{"formula": "Ba4PdO6", "sg": "R-3c", "xc": "perturbation theory (r²SCAN)", "electronic permittivity, as AMSET was given it": 4.8}
{"formula": "Be4Te3Se", "sg": "I-42m", "case": "temperature: 900, bands: hse06, carriers: electrons, doping: 19", "xc": "perturbation theory (r²SCAN)", "electronic permittivity, as AMSET was given it": 6.6}
{"formula": "chalcopyrite cadmium tin diphosphide", "xc": "perturbation theory (r²SCAN)", "electronic permittivity, as AMSET was given it": 10.6}
{"formula": "CaMgS2", "sg": "R-3m", "xc": "perturbation theory (r²SCAN)", "electronic permittivity, as AMSET was given it": 4.8}
{"formula": "Y2BeO4", "sg": "Pnma", "xc": "perturbation theory (r²SCAN)", "electronic permittivity, as AMSET was given it": 3.5}
{"formula": "Hg4BeIn2Te8", "sg": "I-4m2", "xc": "perturbation theory (r²SCAN)", "electronic permittivity, as AMSET was given it": 10.5}
{"formula": "zircon-type YAsO4", "sg": "I41/amd", "xc": "perturbation theory (r²SCAN)", "electronic permittivity, as AMSET was given it": 3.3}
{"formula": "ZrGe2O6", "sg": "P-31m", "xc": "perturbation theory (r²SCAN)", "electronic permittivity, as AMSET was given it": 4.3}
{"formula": "Ag2Ga2TeSe3", "sg": "C2", "xc": "perturbation theory (r²SCAN)", "electronic permittivity, as AMSET was given it": 8.3}
{"formula": "zinc orthosilicate-III", "xc": "perturbation theory (r²SCAN)", "electronic permittivity, as AMSET was given it": 3.0}
{"formula": "Cd2Zn2TeSe3", "sg": "C2", "xc": "perturbation theory (r²SCAN)", "electronic permittivity, as AMSET was given it": 6.9}
{"formula": "MgHgSeS", "sg": "P3m1", "xc": "perturbation theory (r²SCAN)", "electronic permittivity, as AMSET was given it": 6.2}